When KTiO3 (space group C2/m) (on the lattice of KHfO3) is calculated with HSE06, the calculated bandgap energy is 3.13 eV.

When sodium aurate (space group Cmcm) is calculated with DD-r²SCANH, the calculated bandgap energy is 3.57 eV.